First-principles data

1. tetragonal Cu₂FeSnS₄ (CFTS) (space group I4̄2m, tetragonal): r²SCAN Sn 5p electron count per atom (filled states) 2.0, S 3p electron count per atom (filled states) 4.8, band center ε_3p − E_VBM of occupied S states -4.29 eV